First-principles data

Task: estimate the r²SCAN+rVV10 result for a surface Ir atom (bonded to 9 Ir, and to Cl of the adsorbate; 1.2 Å below the adsorbate-free surface's top heavy atom; one of 2 alike) beside reacted SiHCl3 (split into Cl2Si (on Ir and O), H (on O) and Cl (on Ir)) on Ir(111), with a quarter layer of O in fcc hollows (2×2) (coverage 0.98 per nm²) (remark: other products may be lower).
Answer: Ir-Ir bond length (min) 2.70 Å, largest bond length d(Ir–Ir) 2.76 Å and surface–adsorbate Ir–Cl bond length 2.36 Å